Compound; Symmetry; Functional; Remark; E_form [eV/atom]
InPbTe; #166; SevenNet-l3i5 (machine-learned potential); doubtful: it includes the strain energy of another functional's geometry; -0.1
SrZrPt2Bi2; #160; DFT-PBE; -; -0.8